Within HSE06 on r2SCAN geometries, an O atom (bonded to 3 In; 3.04 Å from the defect) at an O vacancy (charge 0; the missing O was bonded to 4 In; nearest metals In at 2.0 Å, In at 2.0 Å, In at 2.5 Å, In at 3.0 Å and Zn at 3.4 Å) in a-InGaZnO (In:Ga:Zn = 10:1:1) (remark: such values missed their lab check; a learned potential made the glass; it may ionize in a larger cell) is found to have a quadrupole coupling C_Q of ¹⁷O of 4.24 MHz.
An O atom (bonded to 2 In and 1 Ga; 3.03 Å from the defect) at interstitial H (charge -1; as H on metal; nearest metals Zn at 1.6 Å, Zn at 1.7 Å, Ga at 2.5 Å, Ga at 2.8 Å and In at 3.5 Å) in InGaZnO₄ in the amorphous state was studied in r²SCAN (remark: such values missed their lab check; a learned potential made the glass; usually not the lowest form at this charge; includes a lasting rearrangement of the glass), where its quadrupole coupling C_Q of ¹⁷O equals 5.50 MHz and its field-gradient asymmetry η equals 0.31.
Within HSE06 on r2SCAN geometries, an O atom (bonded to 3 Ga; 3.37 Å from the defect) at an O vacancy holding two H (charge 0; as two H on metals; the missing O was bonded to 3 In; nearest metals In at 2.1 Å, In at 2.1 Å, In at 2.1 Å, Ga at 3.2 Å and Zn at 3.7 Å) in a-InGaZnO (In:Ga:Zn = 1:2:1) (remark: such values missed their lab check; a learned potential made the glass) is found to have a quadrupole coupling C_Q of ¹⁷O of 5.30 MHz.
An O atom (bonded to 3 Ga; 3.93 Å from the defect) at interstitial H (charge +1; as a hydroxyl; nearest metals Ga at 2.3 Å, Ga at 2.4 Å, Ga at 2.4 Å, Ga at 2.8 Å and Ga at 3.0 Å) in Ga₂O₃ in the amorphous state was studied in r²SCAN (remark: such values missed their lab check; a learned potential made the glass), where its quadrupole coupling C_Q of ¹⁷O equals 6.80 MHz and its field-gradient asymmetry η equals 0.17.
Within LAK on r2SCAN geometries, an O atom (bonded to 1 In and 2 Ga at 1.85 to 2.21 Å) in amorphous In-Ga-O with In:Ga = 2:1 (defect-free, quenched sample 1) (remark: such values missed their lab check; a learned potential made the glass) is found to have a quadrupole coupling C_Q of ¹⁷O of 5.19 MHz.
Within r²SCAN, an O atom (bonded to 1 Ga and 3 Zn; 2.97 Å from the defect) at an O vacancy holding one H (charge +1; as H on metal; the missing O was bonded to 1 Ga and 3 Zn; nearest metals Zn at 1.7 Å, Zn at 1.8 Å, Zn at 2.6 Å, Ga at 3.2 Å and Ga at 3.2 Å) in amorphous Ga-Zn oxide (Ga:Zn = 1:1) (remark: such values missed their lab check; a learned potential made the glass; includes a lasting rearrangement of the glass) is found to have a quadrupole coupling C_Q of ¹⁷O of 1.70 MHz and a field-gradient asymmetry η of 0.42.
Within r²SCAN, an O atom (bonded to 1 In and 2 Ga; 3.23 Å from the defect) at an O vacancy (charge +2; the missing O was bonded to 1 In and 2 Ga; nearest metals Ga at 2.1 Å, Ga at 2.3 Å, Ga at 2.5 Å, In at 2.9 Å and Ga at 2.9 Å) in a-InGaZnO (In:Ga:Zn = 1:4:1) (remark: such values missed their lab check; a learned potential made the glass) is found to have a quadrupole coupling C_Q of ¹⁷O of 5.78 MHz and a field-gradient asymmetry η of 0.39.
Within HSE06 on r2SCAN geometries, an O atom (neighbours Ga at 1.89 Å (which has 5 O), Ga at 1.89 Å (5 O), In at 2.21 Å (6 O); 2.42 Å from the defect) at interstitial H (charge -1; as H on metal; nearest metals Zn at 1.6 Å, Ga at 1.9 Å, Zn at 2.3 Å, Ga at 2.8 Å and Ga at 3.0 Å) in a-InGaZnO (In:Ga:Zn = 2:3:1) (remark: such values missed their lab check; a learned potential made the glass; usually not the lowest form at this charge) is found to have a quadrupole coupling C_Q of ¹⁷O of -3.98 MHz and a field-gradient asymmetry η of 0.61.
An O atom (of a hydroxyl; neighbours Zn at 1.98 Å (which has 5 O), In at 2.24 Å (5 O); H at 0.999 Å; 1.0 Å from the defect) at interstitial H (charge -1; as a hydroxyl; nearest metals Zn at 2.4 Å, Zn at 2.4 Å, Zn at 2.5 Å, In at 2.7 Å and In at 3.0 Å) in amorphous In-Zn-O with In:Zn = 1:1 was studied in r²SCAN (remark: such values missed their lab check; a learned potential made the glass; it may ionize in a larger cell; metals trap two of the electrons, and in HSE06 such forms are almost never as stable as charge +1; the sign means little, as η is near 1), where its quadrupole coupling C_Q of ¹⁷O equals 3.33 MHz and its field-gradient asymmetry η equals 0.89.
Within LAK on r2SCAN geometries, an O atom (bonded to 2 In and 2 Ga; 3.72 Å from the defect) at interstitial H (charge -1; as a hydroxyl; nearest metals Ga at 2.5 Å, In at 2.6 Å, In at 2.8 Å, In at 2.9 Å and In at 3.0 Å) in amorphous In-Ga-O with In:Ga = 1:1 (remark: such values missed their lab check; a learned potential made the glass; metals trap two of the electrons, and in HSE06 such forms are almost never as stable as charge +1; includes a lasting rearrangement of the glass) is found to have a quadrupole coupling C_Q of ¹⁷O of 2.06 MHz.
Within HSE06 on r2SCAN geometries, an O atom (bonded to 2 In and 2 Zn at 1.93 to 2.47 Å) in a-InGaZnO (In:Ga:Zn = 4:2:3) (defect-free, quenched sample 6) (remark: such values missed their lab check; a learned potential made the glass) is found to have a quadrupole coupling C_Q of ¹⁷O of 4.37 MHz.
Within r²SCAN, an O atom (bonded to 1 In, 1 Ga and 2 Zn at 1.83 to 2.34 Å) in a-InGaZnO (In:Ga:Zn = 5:1:6) (defect-free, quenched sample 2) (remark: such values missed their lab check; a learned potential made the glass) is found to have a quadrupole coupling C_Q of ¹⁷O of -1.85 MHz and a field-gradient asymmetry η of 0.32.